Calculated properties

When Ga2Al2N3P [Cmm2] (+1.5% biaxial strain in the (001) plane, other dimensions held) is calculated with r²SCAN (remark: without LO-TO splitting), the highest Γ-point phonon frequency is 590 cm-1.
When wurtzite GaN [P63mc] (+3% biaxial strain in the (11-20) plane, other dimensions held) is calculated with r²SCAN, the average nearest-neighbour interatomic distance is 1.976 Å, the shortest Ga nearest-neighbour distance is 1.976 Å and the longest Ga–neighbour distance in the first coordination sphere is 2.003 Å.
We ran r²SCAN+SOC on AgInSTe [Cc] and found that its effective mass of electrons is 0.09 mₑ.
We ran MACE-MPA-0 (machine-learned potential) on Ru₃Pd₃Ge₂Si [Amm2] (remark: doubtful: it relaxed to a cell whose proportions differ from the given one's by over 8%; without LO-TO splitting) and found that its highest Γ-point phonon frequency is 371 cm-1.
When TaAsO₅ [P4/nmm] (uniaxial strain ε = -1.2% along [110]) is calculated with GGA-PBEsol (remark: without LO-TO splitting), the highest Γ-point phonon frequency is 992 cm-1.
When CsRbLi₂I₄ [Imm2] ((100)-plane biaxial strain: +2%) is calculated with HSE06+BSE, the exciton binding energy (lowest direct state) is 0.584 eV and the refractive index at 589 nm including excitonic effects is 1.961.
We ran HSE on GaAuBi₂ [R3m] and found that its average volume per atom is 32 A^3/atom.
When RhBiS [P2₁3] is calculated with GGA-PBEsol, the bulk modulus is 129 GPa.
When Y₂S₂Te [P3̄m1] is calculated with PET-OMat-S (machine-learned potential) (remark: without LO-TO splitting), the highest Γ-point phonon frequency is 278 cm-1.
We ran WC on K2NiF4-type Ca2SiO4 [I4/mmm] (+1.6% uniaxial strain along [110]) and found that its theoretical Eg is 4.3 eV.
We ran MACE-MPA-0 (machine-learned potential) on inverse perovskite Ti₃InN (uniaxial strain ε = +4.5% along [001]) and found that its softest optical mode frequency at q = 0 (negative if unstable) is 116.5 cm-1.
When NbV₄W [F4̄3m] is calculated with HSE, the softest optical mode frequency at q = 0 (negative if unstable) is 171.6 cm-1.